DFT results

PBE gives the LiP3W2 (0001) surface [P6_3/mmc, #194] (a different cut) an E_surf of 1.1 J/m².

r2SCAN gives the (110) surface of LiZnTa4O12 [Cmmm] an E_surf of 0.8 J/m².

r2SCAN+rVV10 gives the BN2Rb3 (101) surface [I4/mmm, #139] an E_surf of 0.2 J/m².

r2SCAN+rVV10 gives the CdCu2I4 (102) surface [I-42m, #121] an E_surf of 0.3 J/m².

r2SCAN gives the Hf2S6TlZr (001) surface [Cm, #8] an E_surf of 0.1 J/m².

r2SCAN+rVV10 gives the BaBiHPd (10-11) surface [P3m1, #156] an E_surf of 0.6 J/m².

r2SCAN gives the (001) surface of RbIr2B2 [I4/mmm] (another cut) an E_surf of 0.7 J/m².

r2SCAN+rVV10 predicts that the BiLi2Pd (331) surface [F-43m, #216] has an E_surf of 0.8 J/m².

r2SCAN predicts that the NO2V6 (0001) surface [P-31m, #162] has an E_surf of 2.2 J/m².

r2SCAN+rVV10 predicts that the Al3Hf2Rh (10-11) surface [R-3m, #166] has an E_surf of 2.2 J/m².

r2SCAN predicts that the RhZn (100) surface [Pm-3m, #221] has an E_surf of 2.1 J/m².

r2SCAN predicts that the (10-11) surface of Sr2Ga3Al [P-6m2] has an E_surf of 1.0 J/m².

PBE gives the (210) surface of CdPdTe [F-43m] an E_surf of 0.5 J/m².

r2SCAN predicts that the AlNaO6Ti2 (0001) surface [P-3, #147] has an E_surf of 0.3 J/m².

PBE predicts that the B2LaTc3 (10-10) surface [P6/mmm, #191] has an E_surf of 1.8 J/m².

PBE gives the Ir2Si2Sr (001) surface [I4/mmm, #139] (a different cut) an E_surf of 1.1 J/m².